DFT results

| Formula | Case | Theory | Remark | Segregation energy from an interstitial site in bulk Rh (negative if bound) [eV] |
|---|---|---|---|---|
| H solute at the Σ5(310)[001] STGB in fcc Rh | lowest-energy interstitial site, one solute atom per 0.91 nm² | r²SCAN | this method missed its lab check | -0.36 |